## monolayer HfS2 on a polar monolayer of CuGaP2Se6, √3×√3 on 1×1 cells, rotated by 30°, the polar layer strained to fit, the polar layer's dipole towards HfS2, which lies on its side with the Cu
rev-vdW-DF2 with spin-orbit coupling results
remark: not checked against measurements
valence band maximum relative to the vacuum above, at Γ in the supercell's folded zone: -5.519 eV
contribution of layer 1 from the bottom to the valence band maximum: 100 %
contribution of layer 2 from the bottom to the valence band maximum: 0.00 %
E_CBM − E_vac(above) at M of the supercell's folded zone: -5.350 eV
CBM weight on layer 1 from the bottom: 2 %
CBM weight on layer 2 from the bottom: 98 %

## wurtzite GaN, Ge-Ca pair (Ge_Ga–Ca_Ga), charge +1, spin 1/2, about C1 symmetry, nucleus: N with 4 Ga at 1.92 to 1.96 Å, 2.88 Å from the atom with the most spin
HSE06 results
isotropic part of the nitrogen-14 hyperfine tensor: 4.12 MHz
¹⁴N anisotropic hyperfine constant b (A∥ = a + 2b): 3.41 MHz
¹⁴N NQCC: 0.28 MHz
asymmetry parameter of the electric-field-gradient (EFG) tensor: 0.42
Voronoi atomic spin population ρ: 0.060 electrons
s-orbital spin population in the atom's PAW sphere: 0.002 electrons

## single arsenic vacancy near the interface of fully strained In₀.₅Ga₀.₅P on (001)-oriented GaAs, 2.1 Å deep in GaAs, measured from interface 1, 4-fold coordinated by Ga
HSE06 results
remark: one site in one model
total spin magnetic moment (q = +3): 0.00 μB
minimum gallium–gallium separation across the vacancy in the +3 charge state: 4.83 Å

## amorphous In-Zn mixed oxide with a molar In-to-Zn ratio of 1:2, O atom (bonded to 2 In and 2 Zn at 2.05 to 2.20 Å), melt-quench model no. 3, without defects
r²SCAN with semicore states results
remark: such values missed their lab check; a learned potential made the glass
¹⁷O C_Q: 2.34 MHz

## a 6-layer stack of WS2 in AbA CaC BcB CaC AbA BcB stacking, sites lettered from the bottom, anions in capitals
r²SCAN+rVV10 results
remark: not checked against measurements
valence band maximum at the Γ point with respect to the top-surface vacuum level: -5.403 eV
contribution of layer 1 from the bottom to the valence band maximum: 2 %
contribution of layer 2 from the bottom to the valence band maximum: 7 %
contribution of layer 3 from the bottom to the valence band maximum: 15 %
contribution of layer 4 from the bottom to the valence band maximum: 30 %
contribution of layer 5 from the bottom to the valence band maximum: 35 %

## α-cristobalite SiO2(101) with 4.9 single silanols per nm², band of the O-H stretch of weakly hydrogen-bonded OH bonded to Si (the 2nd highest in wavenumber of 3 such; one mode per cell) at the reacting site after the step Hf-O-H* + TiCl4 → Hf-O-TiCl3* + HCl (earlier: HfCl4 binds at O-H and loses Cl as HCl, then H2O replaces the grafted group's Cl with OH, releasing HCl (three times)), 1.6 nm² cell
PBEsol results
remark: the product may have lower forms
mean internuclear distance r of the bonds taking part in the stretch: 0.980 Å

## amorphous In-Zn mixed oxide with a molar In-to-Zn ratio of 2:1, O atom (bonded to 3 In and 1 Zn; 3.14 Å from the defect) at an O vacancy with one H 2.7 Å away (charge -1; as H on metal; the missing O was bonded to 3 In and 1 Zn; the metals nearest to the vacant site are In at 1.5 Å, In at 2.1 Å, Zn at 2.2 Å, In at 2.4 Å and In at 3.7 Å)
r2SCAN results
remark: such values missed their lab check; a learned potential made the glass; it may ionize in a larger cell; metals trap two of the electrons, and in HSE06 such forms are almost never as stable as charge +1; the sign means little, as η is near 1
¹⁷O C_Q: -2.29 MHz
EFG tensor asymmetry: 0.97

## a-In–Ga–Zn–O with cation ratio In:Ga:Zn = 3:1:2, In atom (bonded to 6 O; 3.95 Å from the defect) at interstitial H (charge -1; as a hydroxyl; nearest metals In at 2.5 Å, In at 2.6 Å, Zn at 2.6 Å, Zn at 2.7 Å and Zn at 2.7 Å)
HSE06 on r²SCAN geometries results
remark: such values missed their lab check, which had only other elements; a learned potential made the glass; metals trap two of the electrons, and in HSE06 such forms are almost never as stable as charge +1; includes a lasting rearrangement of the glass
¹¹⁵In nuclear quadrupole coupling constant (C_Q): -159 MHz

## interstitial H in the near-interface region of the HfO₂/Ga-terminated GaAs(001) system, 5.4 Å into the GaAs from interface 2, the lower cation-terminated (001) face of GaAs against HfO2, bonded to 1 As + 1 Ga at charge +1, bonded to 1 Ga at charge -1
TASK results
remark: one site in one model; its depth differs with its charge; the same calculation in HSE06 missed its lab check
trap energy E_T − E_V for the +1/-1 transition, with respect to the GaAs valence band: 0.77 eV

## wurtzite GaN with 16.7% Ca and 16.7% Ti on the cation sublattice, (0001) epitaxial film, 0% biaxial strain, alloy modeled by one Ga₃₂Ca₈Ti₈N₄₈ SQS, polarization reversal of 48 formula units along the lowest path found without constraints
LDA results
remark: not checked against measurements
ferroelectric switching barrier: 71.2 meV per formula unit

## migration of the N atom from a deeper site toward the Al-terminated (110) surface of Al₃Ta, N coverage 4.3 atoms/nm² (3 per cell), most weakly bound atom moving from its most stable subsurface site (depth ≤ 2.15 Å) to its most stable surface site, the rest staying adsorbed
r²SCAN+rVV10 + harmonic transition-state theory on rescaled rev-vdW-DF2 geometries and vibrations results
remark: not checked against measurements
log₁₀[k(200 °C)/s⁻¹]: 0.8
log₁₀[k(300 °C)/s⁻¹]: 2.9
log₁₀[k(400 °C)/s⁻¹]: 4.5

## c-BN, Mg-C pair (Mg_B–C_N), charge +1, spin 1/2, about C1 symmetry, nucleus: Mg with 3 N at 1.86 to 1.93 Å and 1 C at 1.92 Å, part of the defect, 1.93 Å from the atom with the most spin
PBEsol on HSE06 geometries results
remark: probably depends on the cell's size
²⁵Mg nuclear quadrupole coupling constant: 10.4 MHz
Voronoi atomic spin population ρ: 0.017 electrons

## bare Ni(111), ordered monolayer of the phosphonic acid C11H26NO3P (R-PO(OH)2 → RPO3H* + ½ H2, R = 11-aminoundecyl), 3.85 molecules per nm², 1 per cell
r²SCAN+rVV10 on rev-vdW-DF2 geometries results
remark: not checked against measurements; uncertain by about 0.2 μB
m_spin(coated FM slab) − m_spin(uncoated FM slab): 0.2 μB per molecule

## bare, unpassivated NiSi(010) (space group No. 62, Pnma setting, b shortest), O atom (bonded to C and Si, and to Si of the surface) of intact adsorbed Si(OEt)4, 0.44 nm⁻² coverage
PBEsol ΔSCF on r²SCAN+rVV10 geometries results
remark: its lab check passed, but had no case like this; the thin slab distorts; the surface is metastable, as it has a lower form
O 1s core-level binding energy (CLBE, Fermi-level reference, aligned to one measured peak): 534.00 eV

## trigonal Ta₂C (P-3m1), F interstitial, p(HF) = p(H₂) = 1 bar, assuming no compound formation
r2SCAN results
remark: not checked against measurements
log₁₀ solubility of F (F/host atomic ratio) at 100 °C: -29.7
log₁₀ solubility of F (F/host atomic ratio) at 400 °C: -18.9
log₁₀ solubility of F (F/host atomic ratio) at 800 °C: -13.8

## H-passivated 4H-SiC(0001), one H per surface Si, after H→Cl exchange of 9.2 atoms per nm², reaction H(surface) + 1/2 Cl2(g) → Cl(surface) + 1/2 H2(g), cell area 0.98 nm²
rev-vdW-DF2//r²SCAN+rVV10 results
remark: r2SCAN+rVV10 missed its lab check on metals; a rebuilt layer, which a real surface needn't reach; on the hexagonally stacked one of this polytype's two terraces
cumulative average reaction energy up to this coverage, starting from zero: -1.52 eV

## gas-phase dissociative ionization e⁻ + MnCp(C2Me2)(CO) → Mn(C2Me2)(CO) + Cp⁺ + 2 e⁻, C2Me2: 2-butyne
B2GP-PLYP-D3(BJ)//ωB97X-D3(BJ) results
remark: not checked against measurements; a ground state's spin is unsure; spin-contaminated
thermodynamic threshold (T = 0 K): 12.00 eV

## MoO₂Br₂ on Br-precovered Mo(321) (6.3 Br/nm²), A = 1.11 nm²
rev-vdW-DF2 results
remark: the layer rearranges into a higher form than its reference, and a lower one may exist
shortest molybdenum-molybdenum bond from adsorbate to surface: 2.61 Å
nearest surface Mo distance from adsorbate Br: 2.62 Å
nearest surface Mo distance from adsorbate O: 1.98 Å
d_max(Mo-Br) within the adsorbate: 2.83 Å
d_max(Mo-O) within the adsorbate: 2.02 Å

## diamond cubic Si (Fd-3m), C-Bi pair (C_Si–Bi_Si), charge 0, spin 1/2, about C3v symmetry, nucleus: Si with 4 Si at 2.35 to 2.36 Å, 9.35 Å from the atom with the most spin, mean of 3 alike
HSE06 results
remark: rough, as it's sensitive to the k-mesh; the isotropic part lacks core polarization
smallest-magnitude principal value of the ²⁹Si hyperfine tensor: -11.0 MHz
intermediate-magnitude principal value of the ²⁹Si hyperfine tensor: -11.2 MHz
largest-magnitude principal component of A(²⁹Si): -11.5 MHz

## hydroxylated w-ZnO(10-10), 3.0 OH_t + 3.0 OH_b + 3.0 H₂O per nm², Al atom (in C2H6Al; bonded to 2 C, and to 2 O of the surface) of the adsorbed product of the step O-H* + AlMe3 → O-AlMe2* + CH4, 0.75 nm⁻² coverage
PBEsol ΔSCF on r²SCAN+rVV10 geometries results
remark: its lab check passed, but had no case like this; its calibration, in a metal, may not carry over; the product may have lower forms
binding energy E_b of the aluminum 2p3/2 level with respect to the vacuum level of the surface without adsorbates (calibrated to one measured line): 77.45 eV

## distorted, bare (100) slab of cubic TaN, I atom (bonded to Hf, and to Ta of the surface; one of 4 alike) of intact adsorbed HfI4, 0.65 nm⁻² coverage
r²SCAN+rVV10 results
remark: the thin slab distorts; the surface is metastable, as it has a lower form
d(I–Hf): 2.88 Å
iodine–tantalum bond distance to the surface: 2.93 Å
Δz above the uppermost heavy atom of the adsorbate-free surface: 2.2 Å

## an extra Be atom in amorphous Ni55W45, relaxed from the largest voids, mean over sites
r2SCAN results
remark: a learned potential made the glass
magnetic moment on Be at the transition state for the lowest-energy-barrier hop: 0 μB
nearest-neighbor distance of Be at the saddle point of the lowest-barrier hop: 2.04 Å

## galena (PbS), Ga-on-Pb substitution
r²SCAN+rVV10 results
shortest Ga–S separation, defect charge +1: 2.30 Å
magnitude of the Ga displacement from its lattice site for defect charge +1: 0.68 Å

## wurtzite AlN (P63mc), C on N's site next to Ca on Al's site, charge 0, atom: Ca with 4 N at 2.20 to 2.89 Å and 1 C at 2.22 Å, part of the defect
HSE06 ΔSCF on r²SCAN geometries results
remark: such values missed their lab check, which had only other elements
Ca 2p XPS chemical shift vs. Ca on the Al site (q = -1): 1.23 eV